When zinc-blende ZnS (F-43m) (-2.4% biaxial strain in the (001) plane) is calculated with PET-OMat-S (machine-learned potential), the energy relative to the unstrained cell is 6.833 meV/atom and the mean in-plane stress, positive in tension is -2.315 GPa.